Computed values

- CaMnSi2O6 in C2/c, (11-1) surface: r2SCAN+U surface energy γ 1.04 J/m²
- CaGeO3 in Cmcm, (112) surface: r2SCAN meta-GGA surface energy γ 0.86 J/m²